Simulation summary

DFT-PBEsol gives SiGe (P3m1, no. 156) (+0.8% biaxial strain in the (0001) plane) a lowest zone-centre optic mode frequency (negative when imaginary) of 53.54 cm⁻¹.